Li4AlAsO6 (C2) / DFT (r2SCAN) / density of states effective mass for electrons 0.77 m₀ / effective density of states at the conduction band edge at 300 K 1.7e+19 per cm³ / energy difference between the first and second conduction bands 3.54 eV / effective mass (holes) 1.9 m₀ / effective hole mass for density of states calculations 2.3 m₀ / Nv at 300 K 8.7e+19 per cm³
rhombohedral ZnIn2SnO6 (R3) / DFT (r2SCAN) / density of states effective mass for electrons 0.21 m₀ / effective density of states at the conduction band edge at 300 K 2.4e+18 per cm³ / energy difference between the first and second conduction bands 4.13 eV / effective mass (holes) 4.1 m₀ / effective hole mass for density of states calculations 7.7 m₀ / Nv at 300 K 5.4e+20 per cm³
tetragonal Tl10Hg3Cl16 (I4/m) / r²SCAN+rVV10 / density of states effective mass for electrons 1.4 m₀ / effective density of states at the conduction band edge at 300 K 4e+19 per cm³ / energy difference between the first and second conduction bands 0.16 eV / effective mass (holes) 2.8 m₀ / effective hole mass for density of states calculations 5.3 m₀ / Nv at 300 K 3e+20 per cm³
monoclinic C15H14ClN (Cc) / r²SCAN+rVV10 / density of states effective mass for electrons 16 m₀ / effective density of states at the conduction band edge at 300 K 1.6e+21 per cm³ / energy difference between the first and second conduction bands 0.00 eV / effective mass (holes) 3.0 m₀ / effective hole mass for density of states calculations 3.9 m₀ / Nv at 300 K 1.9e+20 per cm³
BaNi(SeO4)2 (R-3) / r²SCAN+U / density of states effective mass for electrons 0.35 m₀ / effective density of states at the conduction band edge at 300 K 5.2e+18 per cm³ / energy of the next same-spin conduction band above the lowest conduction band 0.66 eV / separation between Ec↑ and Ec↓ 0.08 eV / effective mass (holes) 4.4 m₀ / effective hole mass for density of states calculations 6.5 m₀
C26H36N2O10Zn (C2) / r²SCAN+rVV10 / density of states effective mass for electrons 9.9 m₀ / effective density of states at the conduction band edge at 300 K 7.8e+20 per cm³ / energy difference between the first and second conduction bands 0.00 eV / effective mass (holes) 9.5 m₀ / effective hole mass for density of states calculations 11 m₀ / Nv at 300 K 9.5e+20 per cm³
trigonal LaMgReO6 (P312) / DFT (r2SCAN) / density of states effective mass for electrons 1.3 m₀ / effective density of states at the conduction band edge at 300 K 3.7e+19 per cm³ / energy difference between the first and second conduction bands 0.37 eV / effective mass (holes) 4.6 m₀ / effective hole mass for density of states calculations 11 m₀ / Nv at 300 K 9.6e+20 per cm³
tetragonal Ti4BCl6 (P-42_1m) / r²SCAN+U / density of states effective mass for electrons 7.5 m₀ / effective density of states at the conduction band edge at 300 K 5.1e+20 per cm³ / energy of the next same-spin conduction band above the lowest conduction band 0.00 eV / effective mass (holes) 4.0 m₀ / effective hole mass for density of states calculations 6.8 m₀ / Nv at 300 K 4.4e+20 per cm³